DFT results

OH-terminated α-cristobalite SiO2(101) with 4.9 single Si-OH groups per nm², band of the bend of OH bonded to Si (mixed with the bend of OH bonded to Ge; the higher in wavenumber of 2 such; one mode per cell) at the reacting site before the step Ge-O-H* + HfCl4 → Ge-O-HfCl3* + HCl (earlier: GeCl4 binds at O-H and loses Cl as HCl, then H2O replaces the grafted group's Cl with OH, releasing HCl (three times)), 1.6 nm² supercell; r²SCAN+rVV10 (remark: not checked against measurements); IR intensity per cell with the field normal to the surface 21 km/mol
Si(100)-p(2×2) (clean, buckled dimers), band of the Si-O stretch of O bonded to Mo and Si (one mode per cell) at the reacting site after the step MoO2Cl2 → MoO2Cl* + Cl*, 1.2 nm² supercell; rev-vdW-DF2 (remark: not checked against measurements; the product may have lower forms); IR intensity per cell with the field normal to the surface 16 km/mol